r²SCAN predicts that GaCoZr4 (space group P4/mcc, #124) has a volume per atom of 19 A^3/atom.
r2SCAN+rVV10 gives K2AgGeCl5 (space group Cmc21) a volume per atom of 27 A^3/atom.
r²SCAN gives Au2MgF12 (space group C2/c, #15) a volume per atom of 13 A^3/atom.
r²SCAN predicts that CuAu3Zn (space group C2/c) has a volume per atom of 16 A^3/atom.
r2SCAN+rVV10 predicts that YTbTl2S4 (space group P2/m, #10) has a volume per atom of 26 A^3/atom.
r2SCAN+rVV10 predicts that ThRb2I2Cl4 (space group I4/mmm, #139) has a volume per atom of 37 A^3/atom.
r²SCAN gives ZnIr5W4 (space group P4/mmm, #123) a volume per atom of 15 A^3/atom.
r²SCAN gives Pt2GeSi2 (space group P2_1/m, #11) a volume per atom of 17 A^3/atom.
r²SCAN gives Pt4PdSr2Si3 (space group P-4m2, #115) a volume per atom of 19 A^3/atom.
r2SCAN+rVV10 predicts that BaK6I8 (space group Fm-3m, #225) has a volume per atom of 46 A^3/atom.
r2SCAN+U gives Li3CoGa3O8 (space group R-3m) a volume per atom of 9 A^3/atom.
r²SCAN gives Ni3Ir (space group P63/mmc) a volume per atom of 12 A^3/atom.